Calculated properties

With r2SCAN+rVV10, we obtain for Sr<sub>2</sub>HgTl (Fm-3m) an energy liberated on incorporation of N<sub>2</sub> of 1.94 eV per molecule. With r2SCAN meta-GGA, we obtain for NbGe<sub>2</sub> (P6<sub>2</sub>22) an energy liberated on incorporation of N<sub>2</sub> of 3.37 eV per molecule and a first-step N<sub>2</sub> uptake by mass of 5.9 %.